Simulation summary

ordered Mg0.75Zn0.25Pt [I4/mmm] was studied in HSE06, where its electronic density of states near the Fermi level (within about 0.2 eV) equals 0.182 states/eV per atom.

Within r2SCAN, ScWO4 [Cmmm] (remark: doubtful: the cells may be in different spin or electronic states, so their differences needn't come from the stated change) is found to have an electronic density of states near the Fermi level (within about 0.2 eV) of 0.279 states/eV per atom.

Within r2SCAN+D3(BJ)-ATM, Sc2SnN [R-3m] is found to have an electronic density of states near the Fermi level (within about 0.2 eV) of 0.281 states/eV per atom and a ⟨v_F⟩ of 5.889 10⁵ m/s.

CaCdCu4 [F-43m] was studied in HISS+SOC, where its electronic density of states near the Fermi level (within about 0.2 eV) equals 0.411 states/eV per atom.

Within rSCAN, ZrPtPdZn [F-43m] is found to have an electronic density of states near the Fermi level (within about 0.2 eV) of 0.560 states/eV per atom and a ⟨v_F⟩ of 5.355 10⁵ m/s.

Within PBEsol, V2Tl [I4/mmm] (lattice fixed to that of Nb2Tl) is found to have an electronic density of states near the Fermi level (within about 0.2 eV) of 0.980 states/eV per atom and a ⟨v_F⟩ of 2.726 10⁵ m/s.

Within r2SCAN+SOC, Ca2IrRhN2 [Pmmm] is found to have an electronic density of states near the Fermi level (within about 0.2 eV) of 0.396 states/eV per atom.

Within HISS, BaMgAg2Al [I-4m2] is found to have an electronic density of states near the Fermi level (within about 0.2 eV) of 0.434 states/eV per atom.

Within rMS-RPBEl, Ti4NiCu3 [P4mm] is found to have an electronic density of states near the Fermi level (within about 0.2 eV) of 0.633 states/eV per atom.

Within HSE06, Ta2AlC MAX phase ((11-20) plane strained biaxially by -3%, remaining dimensions unchanged) is found to have an electronic density of states near the Fermi level (within about 0.2 eV) of 0.247 states/eV per atom, a total energy per atom referenced to zero strain of 42.73 meV/atom and a mean biaxial stress (tension positive) of -17.09 GPa.

Within HSE06, YIr [P63/mmc] (remark: doubtful: it relaxed to a cell whose proportions differ from the given one's by over 8%) is found to have an electronic density of states near the Fermi level (within about 0.2 eV) of 0.432 states/eV per atom, a ⟨v_F⟩ of 3.636 10⁵ m/s, a polycrystalline shear modulus in the Voigt-Reuss-Hill approximation of 37.06 GPa, an E_VRH of 100.4 GPa, an elastic stiffness c11 of 149.6 GPa and an elastic stiffness c12 of 72.80 GPa.

Within PBEsol, Y2PtCu [Amm2] (on the lattice of La2PtCu) is found to have an electronic density of states near the Fermi level (within about 0.2 eV) of 0.716 states/eV per atom and a ⟨v_F⟩ of 3.668 10⁵ m/s.

Ir2RhCu [I-4m2] (lattice fixed to that of Ir2RhPt) was studied in WC, where its electronic density of states near the Fermi level (within about 0.2 eV) equals 1.120 states/eV per atom and its ⟨v_F⟩ equals 3.406 10⁵ m/s.

HfPdIn [P63/mmc] was studied in HSE06, where its electronic density of states near the Fermi level (within about 0.2 eV) equals 0.460 states/eV per atom.

Within LDA, GaAl2Sb3 [Immm] is found to have an electronic density of states near the Fermi level (within about 0.2 eV) of 0.344 states/eV per atom.

Within HSE06, TaTiSi [Cmcm] is found to have an electronic density of states near the Fermi level (within about 0.2 eV) of 0.555 states/eV per atom.

Within HSE03, Mo2IrSi3 [P4/mmm] (+2% biaxial strain in the (110) plane) is found to have an electronic density of states near the Fermi level (within about 0.2 eV) of 0.545 states/eV per atom, a total energy per atom referenced to zero strain of 9.210 meV/atom and a mean biaxial stress (tension positive) of 5.240 GPa.

Hf2RuN3 [Immm] was studied in HSE06, where its electronic density of states near the Fermi level (within about 0.2 eV) equals 0.186 states/eV per atom.

Within HSE12s, HfGe [P63/mmc] (started as wurtzite) is found to have an electronic density of states near the Fermi level (within about 0.2 eV) of 0.133 states/eV per atom.

Within LDA, Sc5N4 [R-3m] is found to have an electronic density of states near the Fermi level (within about 0.2 eV) of 0.279 states/eV per atom.

YMoGe [P4/nmm] (lattice fixed to that of YTaGe) was studied in HISS, where its electronic density of states near the Fermi level (within about 0.2 eV) equals 0.414 states/eV per atom, its DOS spin polarization near E_F equals -47.13 % and its largest local spin magnetic moment μ_spin equals 0.227 Bohr magnetons.

Within r2SCAN+SOC, TaPt5 [Cmmm] (at 8 GPa) is found to have an electronic density of states near the Fermi level (within about 0.2 eV) of 0.667 states/eV per atom.

Ir5Pt3 [P4/mmm] (external pressure of 7.5 GPa) was studied in r2SCAN, where its electronic density of states near the Fermi level (within about 0.2 eV) equals 1.177 states/eV per atom.

ordered CuS0.5Te0.5 [R3m] was studied in AM05, where its electronic density of states near the Fermi level (within about 0.2 eV) equals 0.724 states/eV per atom.

Within PBEsol, Rh2ZnB2 [I4/mmm] is found to have an electronic density of states near the Fermi level (within about 0.2 eV) of 0.244 states/eV per atom, a polycrystalline shear modulus in the Voigt-Reuss-Hill approximation of 106.7 GPa, an E_VRH of 276.0 GPa, an elastic stiffness c11 of 349.2 GPa, an elastic stiffness c12 of 145.4 GPa and an elastic stiffness c13 of 170.9 GPa.

Within HSE06, Ti3TaRu4 [P4/mmm] is found to have an electronic density of states near the Fermi level (within about 0.2 eV) of 0.225 states/eV per atom.

MoTi2Al [Fm-3m] was studied in r2SCAN, where its electronic density of states near the Fermi level (within about 0.2 eV) equals 0.663 states/eV per atom and its ⟨v_F⟩ equals 3.275 10⁵ m/s.

LuCu4Au [F-43m] was studied in vdW-DF, where its electronic density of states near the Fermi level (within about 0.2 eV) equals 0.538 states/eV per atom.

LaCu2Sn3 [P6/mmm] was studied in PBEsol (remark: doubtful), where its electronic density of states near the Fermi level (within about 0.2 eV) equals 0.445 states/eV per atom.

TiAlC2 [P4/mmm] was studied in r2SCAN-L, where its electronic density of states near the Fermi level (within about 0.2 eV) equals 0.543 states/eV per atom and its ⟨v_F⟩ equals 4.215 10⁵ m/s.

CaIrRuGe2 [I-4m2] was studied in HSE06, where its electronic density of states near the Fermi level (within about 0.2 eV) equals 0.353 states/eV per atom.

Within HSE12, FeMn [Pm-3m] is found to have an electronic density of states near the Fermi level (within about 0.2 eV) of 0.508 states/eV per atom, a DOS spin polarization near E_F of -55.12 % and a largest local spin magnetic moment μ_spin of 4.177 Bohr magnetons.